Simulation summary

K3TaSeTe3 (space group R3m), neutral Te on the Ta site (TeTa), simulation box of 32 atoms / HSE06 hybrid DFT (remark: doubtful) / calculated energy separation between the highest filled and lowest empty states: 0.577 eV